Simulation summary

BaRh2B2 (No. 70) / r²SCAN / total magnetic moment per atom: 0.0 μ_B/atom